With HSE06 + one-dimensional multiphonon theory, we obtain for S on Ge's site next to a vacancy of Ge in diamond-cubic Ge [Fd-3m] (net spin 1 μB at charge -1 and 0 μB at charge -2) (remark: less sure for a partly filled level; depends on the cell's size; from an extrapolated curve; other routes probably dominate; such values missed their lab check badly, and real capture can be far faster) a hole-capture cross section of the -2 charge state at 450 K, direct multiphonon process of 8.2e-21 cm², a nonradiative hole capture coefficient at 300 K, direct multiphonon emission, for a centre initially in charge state -2 of 7.6e-16 cm³/s and an Ea(σp) near 300 K, q = -2 before capture of 0.35 eV.